Simulation summary

## barium vanadium arsenide (BaV₂As₂) (space group I4/mmm, no. 139)
DFT (r2SCAN) results
plasma frequency: 2.72 eV
rms Fermi velocity: 3.96 ×10⁵ m/s
resistivity times mean free path: 27.2 ×10⁻¹⁶ Ω m²
lowest plasma frequency: 1.85 eV
highest plasma frequency: 3.06 eV
resistivity times mean free path along best axis: 21.1 ×10⁻¹⁶ Ω m²

## C₉H₁₀EuNO₁₂ (space group P1̄, no. 2)
r2SCAN+rVV10 results
shear modulus: 13.4 GPa
Young's modulus: 34.9 GPa
Poisson ratio: 0.30
density: 2.43 g/cm³
hydrostatic bulk modulus: 26.9 GPa
universal anisotropy index: 2.8

## Sc-Ru-Ga compound Sc₅RuGa₂ (space group Pbam, no. 55)
DFT (r2SCAN) results
colour CIELAB (L*): 76
colour CIELAB (a*): 3
colour CIELAB (b*): 4
colour CIELAB (C*): 4

## platinum monoboride (space group R3̄m, no. 166)
DFT (r2SCAN) results
permittivity at 633 nm (ε1): 3.3
permittivity at 633 nm (ε2): 16